Computed values

- CoSi2(111) (bare, Si-Co-Si termination), I atom (bonded to Co and Si of the surface) of reacted HfI4 (split into HfI3 (on Co and Si) and I (on Co and Si)), θ = 0.91 nm⁻²: r²SCAN on r²SCAN+rVV10 geometries (remark: other products may be lower) initial-state Bader charge of I (no core hole) -0.30 e, final-state Bader charge of I, including the core-hole charge 0.06 e, Bader electrons gained by the adsorbate upon core-hole creation (overestimates the charge transfer) 0.71
- Ru(0001), with a quarter layer of O in hcp hollows (2×2), I atom (bonded to Si) of intact adsorbed SiI4, coverage 0.99 per nm²: r²SCAN on r²SCAN+rVV10 geometries (remark: at best metastable, as a reacted form is lower; a charge-transfer final state, so the main line may lie higher) final-state Bader charge of I, including the core-hole charge 0.03 e, Bader electrons gained by the adsorbate upon core-hole creation (overestimates the charge transfer) 0.98
- bare (100) face of TiN, I atom (in I3Si; bonded to Si, and to Ti of the surface; one of 2 alike) of reacted SiI4 (split into I3Si (on Ti) and I (on Ti)), θ = 0.86 nm⁻²: r²SCAN on r²SCAN+rVV10 geometries (remark: other products may be lower) initial-state Bader charge of I (no core hole) -0.48 e, final-state Bader charge of I, including the core-hole charge 0.02 e, Bader electrons gained by the adsorbate upon core-hole creation (overestimates the charge transfer) 0.68
- RuSi (ruthenium monosilicide) (Pm-3m, No. 221), iodine at an interstitial site, lowest-energy site, I kicks out Si and occupies its site, I coordinated by 8 Ru and 7 Si, host Si displaced off-lattice: DFT-r2SCAN I Bader charge 0.18 e, Bader atomic volume of iodine 16.2 Å³